At the r2SCAN+rVV10//rev-vdW-DF2 level, *CH₃C(C)C(CH₃)CHO + *O → *CH₃C(C)C(CH₃)CO + *OH on Ru(101̄5) (remark: not checked against measurements) shows a reaction energy (each species adsorbed separately) of -0.08 eV. According to rev-vdW-DF2//r2SCAN+rVV10, the reaction Hf(NMe2)4 → C8H23HfN4* + H* (by C-H scission; Hf(NMe2)4 = tetrakis(dimethylamido)hafnium) at a full inhibitor layer of butanethiol (bound by BuSH → C4H9S* + H*; 5.1 per nm²), less one molecule per cell, on clean C54-TiSi₂(001) (surface cell area 1.57 nm²) (remark: not checked against measurements; a product has no bond to the surface, and might desorb; the slab has a lower form) has a reaction energy (from the separated reactants to the adsorbed products) of 1.10 eV. According to RPBE//rev-vdW-DF2, C₂H₅(ads) → CH₃(ads) + CH₂(ads) on Al₃Ta(110) with Al termination (remark: not checked against measurements) has a reaction energy (each species adsorbed separately) of 0.23 eV. At the r2SCAN on r2SCAN+rVV10 geometries level, the reaction Si-O + HCl → Si-Cl + H-O of one molecule with one Si-O bond in OSG (SiCOH) with one methyl group per Si atom (modeled as Si₂₂C₂₂O₃₃H₆₆) (lowest obtained in a survey of bonds of the same type) (remark: the same calculation in r2SCAN+rVV10 missed its lab check on reaction energies; the glass is a bond-switching model) shows a reaction energy (from the free gas and the empty glass, negative if favourable) of -0.12 eV. According to rev-vdW-DF2, the reaction cyclo[CH(SiI2)CHCHCHCH]* → cyclo[CH(SiI)CHCHCHCH]* + I* on Ni/Si-terminated NiSi(111) (remark: not checked against measurements) has a reaction energy (each species adsorbed separately) of -0.33 eV. At the r2SCAN+rVV10 level, the reaction SiH2Cl* + H* → SiH2* + HCl(g) (elimination from an adsorbed fragment; the group's Cl leaves with the other site's H) at two bonded surface atoms (Ge-SiH2Cl and Ge-H) on H-covered Ge(110) surface, apart from the reacting sites (1.36 nm² supercell) (remark: not checked against measurements) shows a reaction energy (to the separated products, at the best site found) of 2.42 eV. According to rev-vdW-DF2, the reaction RuCl(CO)* → Ru(CO)* + Cl* on Al-terminated RuAl(100) (remark: this method puts whole depositions too far uphill) has a reaction energy (each species adsorbed separately) of -0.13 eV. At the r2SCAN on r2SCAN+rVV10 geometries level, the reaction Ti-O + H2O → Ti-OH + H-O of one molecule with one Ti-O bond in amorphous TiO2 (at one 2.02 Å bond picked as typical, with the attacked Ti bonded to 6 O, and the leaving O to 3 Ti at angles of 101° and 138° to the bond) (remark: the same calculation in r2SCAN+rVV10 missed its lab check on reaction energies; a learned potential made the glass; other bonds change too; the search is unsure in glasses with a metal; the attacked bond doesn't fully break) shows a reaction energy (from the free gas and the empty glass, negative if favourable) of 1.00 eV.